- Ge4SeS3 (space group P-1), (001) face, outermost layer 2 Ge, subsurface 2 S, from the bulk band edges: HSE electron affinity 3.43 eV
- TiO2, F migration by the interstitial mechanism, anatase, charge +1: r²SCAN (remark: At the highest saddle the closed shell isn't the lowest electronic state; this method missed its lab check) migration barrier (within the (0 0 1) plane) 2.72 eV
- Na2Ca3B5O8(SO4)2(OH)2Cl (space group C2/c), Si on B's site, site 8f at 0.17 0.01 0.82: DD-RSH-CAM transition level above valence band (+1/-1) 7.54 eV, transition level below conduction band (+1/-1) 2.51 eV
- orthorhombic La4310 (space group Cmce), (001) face, outermost layer half a plane of O, subsurface O: r²SCAN outer atoms move out from slab middle (O) -0.34 Å
- BaSbSe2F (space group P-1), (001) face, outermost layer Se, subsurface Sb2Se, from the bulk band edges: HSE electron affinity 4.10 eV
- 8H-silicon carbide, P_Si, Wyckoff site 2b, x = 1/3, y = 2/3, z = 0.38: r2SCAN with HSE06 band edges (remark: further charges may be stable) transition level above valence band (+1/0) 2.60 eV, transition level below conduction band (+1/0) 0.05 eV; vs experimental value: SiC (4H, P63mc): defect level below the conduction band = 120 meV (for P, donor, cubic site); SiC (6H, P63mc): defect level below the conduction band = 0.085 eV (for P, donor)
- wurtzite aluminum nitride, Be_Al–Li_Al center: HSE binding energy (positive if they attract) (Fermi level at the valence band's top) 0.26 eV, binding energy (positive if they attract) (Fermi level at mid-gap) -1.10 eV, binding energy (positive if they attract) (Fermi level at the conduction band's bottom) -1.11 eV, binding energy (positive if they attract) (between neutral defects) 0.31 eV
- Ba4Ru3O10 (space group Cmce), (001) surface, ending in half a plane of O over RuO2: r²SCAN outer atoms move out from slab middle (O) -0.23 Å
- BaCaCrF7 (space group P2/c), (111) surface, ending in F (out of 3 F) over 4 F, 2 F (out of 3 F) and CrF: r2SCAN+U surface energy 0.54 J/m2
- SrAlB3O7 (space group Cmme), (221) face, outermost layer half a plane of O, subsurface half a plane of O and BO: r²SCAN outer atoms move out from slab middle (O) 0.12 Å
- quartz (silicon dioxide) (space group P3_221), C_O–Hf_Si center: HSE (remark: C_O–Hf_Si(-1) has rearranged away from the named sites) binding energy (positive if they attract) (C_O(-1) + Hf_Si(0) → C_O–Hf_Si(-1)) 0.55 eV
- Cd4Te2SeS (space group I-42m), (110) face, outermost layer Cd2SeS, subsurface Cd2Te2, from the bulk band edges: r2SCAN+rVV10 ionization energy 5.59 eV
- Sc3RhSi3 (space group Pnma), V_Sc×, 4c site (0.1, 0.25, 0.42), under Sc-rich conditions: r²SCAN unrelaxed formation energy 3.48 eV, change of net moment -1.5 μB
- Sr2RhTaO6 (space group I4/m), F on O's site, site 8h at 0.22 0.29 0: r2SCAN with HSE06 band edges (remark: further charges may be stable) emission width at 300 K (hole capture at charge 0) 0.59 eV
- ilmenite-type ZnMnO3, (0001) face, outermost layer Zn, subsurface 3 O, from the bulk band edges: HSE electron affinity 3.94 eV
- CoMoF6 (space group R-3), (0001) face, outermost layer Co, subsurface 3 F, from the bulk band edges: HSE ionization energy 8.81 eV
- Ca4IrGa (space group C2/c), (110) face, outermost layer CaGa, subsurface Ca: r²SCAN work function 3.17 eV
- thortveitite-type YDS, Mg_Y: HSE (remark: further charges may be stable) transition level above valence band (0/-1) 0.87 eV, transition level below conduction band (0/-1) 5.72 eV
- MoNiB (space group I4/mcm), random substitutional alloy: r²SCAN volume 10.5 Å³/atom
- Cu2AlBSe4 (space group I-4), self-trapped hole (STH): r²SCAN (remark: no self-trapped carrier was found) trapping energy 0.00 eV
- In2AlN3 (space group Cmc2_1), Al_In, μi fixed by the host's decomposition phases: r2SCAN with HSE06 band edges formation energy with Fermi level at valence band top (charge 0) 0.38 eV
- zincblende gallium(III) arsenide, S_As–V_Ga center: HSE transition level above valence band (0/-1) 0.27 eV, transition level below conduction band (0/-1) 1.08 eV, transition level above valence band (-1/-2) 0.46 eV, transition level below conduction band (-1/-2) 0.88 eV
- K3P6N11 (space group P4132), N vacancy, site 12d at 0.12 0.2 0.45, in equilibrium with the phases into which the crystal would decompose: r2SCAN with HSE06 band edges (remark: further charges may be stable) formation energy with Fermi level in mid gap 2.30 eV
- Co2Al5 (space group P6_3/mmc), (10-11) face, outermost layer Al, subsurface 2 Co: r²SCAN work function 4.60 eV
- Ba2As2S5 (space group Pca2_1), (210) face, outermost layer Ba (out of Ba4S2), subsurface S, S (out of AsS3), half a plane of S, AsS2 (out of AsS3), AsS2, Ba3S2 (out of Ba4S2) and As: r2SCAN+rVV10 outer atoms move out from slab middle (Ba) -0.23 Å
- Sc2GeN (space group R-3m): r²SCAN formation energy -1.42 eV/atom
- cubic boron arsenide (space group F-43m), Si_B–Si_B center: HSE (remark: shallow levels aren't counted) highest stable charge 2 e, lowest stable charge 0 e
- Li4Ta3NbO12 (space group R3), N_O, 9b (0.05, 0.34, 0.61): r2SCAN with HSE06 band edges emission width at 300 K (electron capture at charge 0) 0.74 eV
- Ca4Al2Si2O11 (space group C2), Al_Ca, 4c lattice site at (0.24, 0.51, 0.22) in reduced coordinates: r2SCAN with HSE06 band edges unpaired electrons (charge +1) 0.00, unpaired electrons (charge 0) 1, unpaired electrons (charge -1) 0.00
- TeSe5 (space group C2), Cl on Se's site, site 4c at 0.11 0.62 0.82: r2SCAN+rVV10 with HSE06 band edges transition level above valence band (+1/0) 0.59 eV, transition level below conduction band (+1/0) 0.79 eV, transition level above valence band (0/-1) 0.92 eV, transition level below conduction band (0/-1) 0.46 eV
- HfNi4P2 (space group P42/mnm), (100) surface, ending in half a plane of Hf over Ni: r²SCAN outer atoms move out from slab middle (Hf) -0.38 Å
- Ca3InP3 (space group Pnma), V_P×, 4c site (0.05, 0.25, 0.37), under P-rich conditions: r²SCAN unrelaxed formation energy 2.93 eV